Simulation summary

Compound & System & Functional & Remark & Result \\
\hline
reaction H₃PO₄ + Si(OH)₃(OSi(OSiH₃)₃) → Si(OH)₃(OP(O)(OH)₂) + Si(OH)(OSiH₃)₃ in aqueous solution & 1 M undissociated species in pure water, implicit solvent only & PBE0-D3(BJ)/SMD//B3LYP-D4 & checked against only a few measurements & ΔG of reaction (25 °C) 11.4 kJ mol⁻¹ \\
the aqueous reaction Si(NH2)3(NHSiF3) + H3PO4 → Si(NH2)4 + SiF3(OP(O)(OH)2) & undissociated molecules at 1 mol/L in pure water, no explicit solvent & PBE0-D3(BJ)/SMD//B3LYP-D4 & checked against only a few measurements & ΔG of reaction (25 °C) 7.6 kJ mol⁻¹ \\
the aqueous reaction HOCl + SiH(SiH3)(OSiH3)2 → HCl + Si(OH)(SiH3)(OSiH3)2 & undissociated molecules at 1 mol/L in pure water, no explicit solvent & LC-ωPBE-D3(BJ)/SMD//B3LYP-D4 & checked against only a few measurements & ΔG of reaction (25 °C) -368.2 kJ mol⁻¹ \\
HF + In(NH₂)₂(NH₃)(NHIn(NH₂)₂(NH₃)) → InF(NH₂)₂(NH₃) + In(NH₂)₃(NH₃) (in water) & 1 M undissociated species in pure water, implicit solvent only & ωB97M-V/SMD//B3LYP-D4 & checked against only a few measurements; the continuum hydrates HF too weakly & ΔG of reaction (25 °C) -76.1 kJ mol⁻¹; reaction electronic energy -57.0 kJ mol⁻¹ \\
solution-phase reaction SiHF₂(SiH₃) + NH₂OH → SiF₂(ONH₂)(SiH₃) + H₂ (solvent: water) & 1 M undissociated species in pure water, implicit solvent only & LC-ωPBE-D3(BJ)/SMD//B3LYP-D4 & checked against only a few measurements & ΔG of reaction (25 °C) -72.4 kJ mol⁻¹ \\
reaction H₂O₂ + Si(OH)₃(Si(SiH₃)₃) → H₂O + Si(OH)₃(OSi(SiH₃)₃) in aqueous solution & 1 M undissociated species in pure water, implicit solvent only & DLPNO-CCSD(T)/CBS//B3LYP-D4 plus ωB97M-V/SMD solvation & checked against only a few measurements & ΔG of reaction (25 °C) -516.4 kJ mol⁻¹ \\
solution-phase reaction HF + Sn(OH)(OSnOH) → SnF(OH) + Sn(OH)₂ (solvent: water) & 1 M undissociated species in pure water, implicit solvent only & LC-ωPBE-D3(BJ)/SMD//B3LYP-D4 & checked against only a few measurements; the continuum hydrates HF too weakly & ΔG of reaction (25 °C) -56.0 kJ mol⁻¹ \\
solution-phase reaction NH₂OH + GeH(OH)₂(GeH₃) → GeH(OH)₂(ONH₂) + GeH₄ (solvent: water) & 1 M undissociated species in pure water, implicit solvent only & ωB97M-V/C-PCM//B3LYP-D4 & checked against only a few measurements & ΔG of reaction (25 °C) -14.5 kJ mol⁻¹ \\
solution-phase reaction SiH₃(CH₃) + H₂O₂ → SiH₂(OH)(CH₃) + H₂O (solvent: water) & 1 M undissociated species in pure water, implicit solvent only & r2SCAN-D4/SMD//B3LYP-D4 & checked against only a few measurements & ΔG of reaction (25 °C) -419.3 kJ mol⁻¹ \\
solution-phase reaction SiF₃(NHCH₃) + H₂O → CH₃(NH₂) + SiF₃(OH) (solvent: water) & 1 M undissociated species in pure water, implicit solvent only & r2SCAN-D4/SMD//B3LYP-D4 & checked against only a few measurements & ΔG of reaction (25 °C) -42.1 kJ mol⁻¹ \\
the aqueous reaction Cl2 + SiH(OSiH3)3 → HCl + SiCl(OSiH3)3 & undissociated molecules at 1 mol/L in pure water, no explicit solvent & r2SCAN-D4/SMD//B3LYP-D4 & checked against only a few measurements & ΔG of reaction (25 °C) -290.5 kJ mol⁻¹ \\
the aqueous reaction HOOCCOOH + Ge(OH)3(OGe(OH)3) → Ge(OH)3(OC(O)(C(O)(OH))) + Ge(OH)4 & undissociated molecules at 1 mol/L in pure water, no explicit solvent & ωB97M-V/SMD//B3LYP-D4 & checked against only a few measurements & ΔG of reaction (25 °C) 3.7 kJ mol⁻¹; reaction electronic energy 4.4 kJ mol⁻¹ \\
reaction H₂O₂ + In(OH)₂(NHInF(OH)(H₂O))(H₂O) → InF(OH)(OOH)(H₂O) + In(OH)₂(NH₂)(H₂O) in water & 1 M undissociated species in pure water, implicit solvent only & PBE0-D3(BJ)/SMD//B3LYP-D4 & checked against only a few measurements & ΔG of reaction (25 °C) 26.6 kJ mol⁻¹ \\
solution-phase reaction H₂O + Zn(OH)(SH)(H₂O)₂ → H₂S + Zn(OH)₂(H₂O)₂ (solvent: water) & 1 M undissociated species in pure water, implicit solvent only & r2SCAN-D4/SMD//B3LYP-D4 & checked against only a few measurements & ΔG of reaction (25 °C) 49.5 kJ mol⁻¹ \\
the aqueous reaction H3PO4 + Sc(OH)2(OScCl2(H2O))(H2O) → ScCl2(OP(O)(OH)2)(H2O) + Sc(OH)3(H2O) & undissociated molecules at 1 mol/L in pure water, no explicit solvent & DLPNO-CCSD(T)/CBS//B3LYP-D4 plus ωB97M-V/SMD solvation & checked against only a few measurements & ΔG of reaction (25 °C) 6.8 kJ mol⁻¹ \\
solution-phase reaction HF + Zn(OH)(TeH)(H₂O)₂ → ZnF(OH)(H₂O)₂ + TeH₂ (solvent: water) & 1 M undissociated species in pure water, implicit solvent only & DLPNO-CCSD(T)/CBS//B3LYP-D4 plus ωB97M-V/SMD solvation & checked against only a few measurements; the continuum hydrates HF too weakly & ΔG of reaction (25 °C) 19.6 kJ mol⁻¹ \\
the aqueous reaction H2O2 + Sc(OH)2(NHScF(OH)(H2O))(H2O) → ScF(OH)(OOH)(H2O) + Sc(OH)2(NH2)(H2O) & undissociated molecules at 1 mol/L in pure water, no explicit solvent & PBE0-D3(BJ)/SMD//B3LYP-D4 & checked against only a few measurements & ΔG of reaction (25 °C) -55.6 kJ mol⁻¹ \\
aqueous reaction H2O2 + H16GeO2Si9 (SMILES [OH][Ge]1([OH])[SiH]2[SiH2][SiH]3[SiH2][SiH]([SiH2]2)[SiH2][SiH]1[SiH2]3) → H2O + H16GeO3Si9 (SMILES [OH][Ge]1([OH])[O][SiH]2[SiH2][SiH]3[SiH2][SiH]([SiH2]2)[SiH2][SiH]1[SiH2]3) & 1 M undissociated species in pure water, implicit solvent only & ωB97M-V/C-PCM//B3LYP-D4 & checked against only a few measurements & ΔG of reaction (25 °C) -431.2 kJ mol⁻¹ \\